Computed values

| formula | space group | system | functional | remark | result |
|---|---|---|---|---|---|
| orthorhombic Cu₂PdTi(021) surface | Pmmn, no. 59 | - | r2SCAN meta-GGA | - | adsorption energy E_ads of H at the r2SCAN level -0.53 eV; adsorption energy E_ads of N at the r2SCAN level -0.97 eV; r2SCAN adsorption energy of H relative to that of N 0.443 eV |
| LaPd2Ga3 | P6/mmm | - | r2SCAN meta-GGA | - | G 51 GPa; Young's modulus E 134 GPa |
| orthorhombic PbPd₄As₃ | Imm2, no. 44 | - | r2SCAN meta-GGA | - | density 9.68 g cm⁻³; energy relative to competing phases 18 meV atom⁻¹; atomization energy per atom 3.82 eV atom⁻¹; Fermi-level density of states 0.39 per eV per atom |
| vacancy-ordered double perovskite cesium zirconium chloride | - | - | an optimally tuned hybrid (PBE-based, with a spin-orbit correction) | - | calculated difference between the minimum direct gap and the fundamental gap with the optimally tuned hybrid functional 0.00 eV |
| MgCaGeO₄ olivine(211) surface | - | - | r2SCAN meta-GGA | - | surface energy σ 1.34 J m⁻² |
| tetragonal Ti₄HfN₄ | I4/m, no. 87 | - | r2SCAN meta-GGA | −3.58 eV on another face | energy of adsorption of CO (r²SCAN meta-GGA) -3.305 eV |
| pyroxene ZnCaGe₂O₆ | - | - | r2SCAN meta-GGA | - | density 4.82 g cm⁻³; energy relative to competing phases 10 meV atom⁻¹; atomization energy per atom 4.99 eV atom⁻¹ |
| tetragonal BiZrMg(111) surface | P4/nmm, no. 129 | - | the study of adsorption in HSE06 (starting from r²SCAN's structures) | - | E_ads of CO (HSE06) -1.386 eV |
| Ag2CdGeTe2Se2 | C2 | - | HSE06+D3 | - | calculated bandgap energy 0.88 eV |
| tetragonal CdHgMg₂Se₄ | I-42m, no. 121 | - | r²SCAN+rVV10 | - | magnetization M 0.00 μ_B/atom |
| TiV5C4 | C2/m | (101) surface | DFT (PBEsol) | - | surface energy σ 2.70 J m⁻² |
| ZnInAlS4 | I-4 | - | r²SCAN's harmonic phonons | - | zero-point renormalization of the band gap at fixed lattice parameters (r2SCAN phonons) -162 meV; electron–phonon band gap shift at room temperature from r2SCAN phonons, excluding thermal expansion -330 meV |
| trigonal Zn₂CaSb₂ | P-3m1, no. 164 | - | r2SCAN meta-GGA | - | density 5.40 g cm⁻³; energy relative to competing phases -42 meV atom⁻¹; atomization energy per atom 2.58 eV atom⁻¹ |
| antiperovskite SnSr₃O | - | - | r²SCAN+rVV10 | - | G 42 GPa; Young's modulus E 98 GPa |
| tetragonal Ti₂CN | P4/mmm, no. 123 | dilute-limit Mn incorporation | r2SCAN meta-GGA | - | solution energy of Mn 1.02 eV; dissolution energy of manganese at saturation 1.13 eV; lattice volume change per dissolved manganese atom -0.7 Å^3 |
| hexagonal InNi₅La | P6₃/mmc, no. 194 | - | r2SCAN meta-GGA | - | cell volume per atom 14.8 Å³/atom |